Calculations on Pb3 S2 Se1 Sn1 Te1 in I4mm, No. 107 with revTPSS (remark: doubtful: the gap is so narrow that the bands may be crossed or inverted) yield a theoretical energy band gap of 0.09 eV. Calculations on MnVO4 in Pmc21 with r²SCAN+rVV10 yield a ΔH_f of -2.35 eV/atom. Calculations on Ir3Fe3Cu2 in Cmmm (-3.6% biaxial strain in the (001) plane, other dimensions held) with hybrid DFT (HSE06) yield a theoretical energy band gap of 0.00 eV. With SCAN+rVV10, we obtain for Ge2 Mn6 P1 in P-62m, No. 189 (non-spin-polarized) a near-Fermi-level density of states (DOS, window half-width ≈ 0.2 eV) of 1.319 states/eV per atom and an energy difference ΔE with respect to the ferromagnetically initialised state of 765.6 meV per Mn atom.